SrYO [C2/m, No. 12], (110) surface, film 7.8 angstroms in thickness
functional: PBEsol
vacuum work function: 2.55 eV

SrScP [P4/nmm, No. 129], (100) surface, film 10.4 angstroms in thickness
functional: r2SCAN+SOC
vacuum work function: 3.17 eV

YMn₂Si₂ [I4/mmm, No. 139], (100) surface, film 7.7 angstroms in thickness
functional: TM
vacuum work function: 4.27 eV

PdNiGe₂ [P2₁/m, No. 11], (010) surface, film 7.0 angstroms in thickness
functional: LDA
vacuum work function: 4.78 eV

FeCo₃Ga₂ [P4/mmm, No. 123], (101) surface, film 5.4 angstroms in thickness
functional: HSE06
remark: doubtful
vacuum work function: 4.12 eV

Mg3IrAu2 [P4/mmm], (110) surface, 13.4 Å film
functional: r2SCAN+SOC
vacuum work function: 4.21 eV

VAu₃ [P6₃/mmc, No. 194], (101̄0) surface, film 9.9 angstroms in thickness
functional: r2SCAN
remark: not the ground state
vacuum work function: 4.95 eV

BaAgZn₂ [R3̄m, No. 166], (112̄0) surface, film 9.0 angstroms in thickness
functional: HISS+SOC
vacuum work function: 2.90 eV

MgPt₂Al [I4/mmm, No. 139], (100) surface, film 4.1 angstroms in thickness
functional: r2SCAN+rVV10
remark: doubtful
vacuum work function: 4.20 eV

Ti₄SiBi₂ [I4/mcm, No. 140], (101) surface, film 6.6 angstroms in thickness
functional: optB88-vdW
vacuum work function: 3.70 eV

Mo2GeSi3 [P4mm], (110) surface, 9.1 Å film
functional: r2SCAN
vacuum work function: 4.18 eV

UPdSn [P6₃/mmc, No. 194], (101̄0) surface, film 17.0 angstroms in thickness
functional: PBEsol+D3(BJ)
vacuum work function: 4.70 eV

Ti2NbAl3 [P-3m1], (10-10) surface, 7.8 Å film
functional: r2SCAN
vacuum work function: 4.07 eV

Ta₈Mo [I4/mmm, No. 139], (100) surface, film 14.7 angstroms in thickness
functional: PBEsol
vacuum work function: 3.90 eV

LaCuAuGe2 [I-4m2], (100) surface, 6.4 Å film
functional: TM
vacuum work function: 3.93 eV

FeCo₂Al₃ [P4/mmm, No. 123], (101) surface, film 5.4 angstroms in thickness
functional: HSE06
remark: doubtful
vacuum work function: 4.12 eV

La₅P₄As, (001) surface slab, approximately 11 Å thick, {110} in cubic notation
functional: PBEsol
vacuum work function: 3.32 eV

La₅Cu₄Zn [P4/mmm, No. 123], (110) surface, film 10.2 angstroms in thickness
functional: HSEsol
vacuum work function: 2.88 eV

Ti₅TaCo₆, (010) surface slab, film thickness ~12 Å, {110}-oriented with respect to the parent cubic axes, Pt in place of the outermost Co
functional: HSE06
remark: doubtful
vacuum work function: 4.53 eV

CaCu₂Ge [P6₃/mmc, No. 194], (101̄0) surface, film 3.6 angstroms in thickness
functional: HSE06
remark: doubtful
vacuum work function: 3.13 eV

Sc₄Ir₂Pt [R3̄m, No. 166], (101̄1) surface, film 3.8 angstroms in thickness
functional: r2SCAN
vacuum work function: 2.48 eV

La₄PdAg₃ [P4/mmm, No. 123], (110) surface, film 10.6 angstroms in thickness
functional: r2SCAN
vacuum work function: 2.80 eV

MnAuZn₂ [I4̄m2, No. 119], (100) surface, film 4.0 angstroms in thickness
functional: r2SCAN
vacuum work function: 4.10 eV

Ta₄WSe₁₀ [Cm, No. 8], 2D sheet, 1-layer slab
functional: LDA
vacuum work function: 5.54 eV

Ir₂NiGe₄ [C2/m, No. 12], (001) surface, film 11.1 angstroms in thickness
functional: PBEsol
vacuum work function: 4.77 eV

V3GaC [Cmcm], (110) surface, 11.3 Å film
functional: HSE06
vacuum work function: 3.61 eV

Co₄InO₈ [F4̄3m, No. 216], (001) surface, film 8.1 angstroms in thickness
functional: PBEsol
vacuum work function: 5.40 eV

Pd₆AuSb₂ [C2/m, No. 12], (010) surface, film 4.1 angstroms in thickness
functional: rev-vdW-DF2
vacuum work function: 4.92 eV

Al₅P₃As₂ [C2, No. 5], (100) surface, film 4.4 angstroms in thickness
functional: PBEsol
vacuum work function: 4.79 eV

FeCoGaSi [F4̄3m, No. 216], (110) surface, film 3.9 angstroms in thickness
functional: PBEsol
vacuum work function: 4.85 eV

Au₆CuIn₂ [P4₂/mnm, No. 136], (100) surface, film 8.8 angstroms in thickness
functional: r2SCAN
vacuum work function: 4.47 eV

LaPdSb2, (100) film, about 9 Å thick
functional: r2SCAN
vacuum work function: 3.76 eV